| Crystal | Symmetry | Functional | Remark | Formation energy referenced to the P4/nmm phases of BaTiN2 and BaTiP2 [meV per atom] |
|---|---|---|---|---|
| Ba2N3PTi2 | Imma, orthorhombic | HSE06 | doubtful: it includes the strain energy of another functional's geometry | 106.5 |